DFT results

Ga2Sb2SeSTe4 [Imm2] by DFT-PBEsol (remark: doubtful: the cell and its end members may not have kept one structure) → energy relative to the composition-weighted average of GaSbSeTe₂ and GaSbSTe₂ in their Imm2 forms -6.372 meV per atom
1T-vanadium disulfide, sheet, 1 layer by DFT (LDA) → work function 5.7 eV
MoTaS₄ [Cm], sheet, 1 layer by optB88-vdW → formation energy -1.1 eV/atom
Be₃MgO₄ [Cm], neutral Be-site vacancy (VBe) (site 1 of 3), 32-atom cell by HSE06@PBE → calculated largest Eg near the Fermi energy 4.436 eV, calculated electronic gap between occupied and empty levels 0.294 eV, net spin magnetic moment per cell 2 μ_B, maximum local spin moment 0.311 μ_B
Hg₃Cd₃Se₂STe₃ [Cm] by DFT-PBEsol → unit-cell parameter a 7.675 angstrom, b-axis length 13.30 angstrom, cell parameter along the c axis 7.668 angstrom
α-quartz germania [P3₂21], (0001) slab, 19.0 Å film by DFT-PBE → CBM depth below vacuum 5.0 eV
Si₂CGe [P4̄m2], (100) slab, 8.7 Å film by DFT-PBEsol → mean NN distance 2.053 angstrom, z_max − z_min of the slab's atomic positions 8.484 angstrom, shortest interatomic distance 1.834 angstrom
Zn₂InYSi₂N₆ [P1] by PET-OMat-S (machine-learned potential) → isotropic shear modulus μ (Hill approximation) 75.97 GPa, modulus of elasticity (Hill average) 195.7 GPa, highest Γ-point phonon frequency of the simulation cell 861.2 cm-1, energy relative to the composition-weighted average of YZnSiN₃ and InZnSiN₃ in their Cc forms 2.600 meV per atom, Poisson's ratio from the Hill-averaged bulk and shear moduli 0.288, longitudinal acoustic velocity (polycrystalline average) 6.945 km s⁻¹